First-principles data

Mo(C6H6)2 adsorbed on Si-terminated tetragonal MoSi2(112) precovered with 1.2 C6H6 per nm², 1.65 nm² cell; rev-vdW-DF2 (remark: an adsorbed state may be short-lived); largest Mo-C bond length inside the adsorbate 2.33 Å; largest C-C bond length inside the adsorbate 1.43 Å